Computed values

RPBE ΔSCF on r2SCAN+rVV10 geometries predicts that a surface Ti atom (bonded to 8 Si, and to Cl of the adsorbate; level with the adsorbate-free surface's top heavy atom) beside intact adsorbed SiMe3Cl on bare C54-TiSi2(001) (coverage 0.64 per nm²) (remark: its lab check passed, but had no case like this; the thin slab distorts; the surface is metastable, as it has a lower form; its calibration, in a metal, may not carry over; at best metastable, as a reacted form is lower) has a binding energy of the Ti 2p3/2 photoemission line (zero at the Fermi level, calibrated using one measured line) of 453.91 eV. RPBE ΔSCF on r2SCAN+rVV10 geometries predicts that a Ti atom (bonded to 4 Cl, and to O of the surface) of intact adsorbed TiCl4 on O-terminated TiN(111) (1 ML of O on the sites of the next N layer, with H on one third of the O atoms) (areal coverage of 1.08 per square nanometer) (remark: its lab check passed, but had no case like this; an idealized termination; its calibration, in a metal, may not carry over; less sure for a transition metal in a compound) has a binding energy of the Ti 2p3/2 photoemission line (zero at the Fermi level, calibrated using one measured line) of 456.01 eV.